When a Zn atom (bonded to 4 O; 3.00 Å from the defect) at an O vacancy holding two H (charge 0; as two H on metals; the missing O was bonded to 2 In and 1 Ga; nearest metals Ga at 1.8 Å, In at 2.3 Å, Zn at 2.8 Å, In at 2.9 Å and Zn at 3.5 Å) in a-InGaZnO4 obtained at a quenching rate of 270 K ps⁻¹ is calculated with LAK on r²SCAN geometries (remark: such values missed their lab check; a learned potential made the glass; includes a lasting rearrangement of the glass), the ⁶⁷Zn C_Q is -19.6 MHz.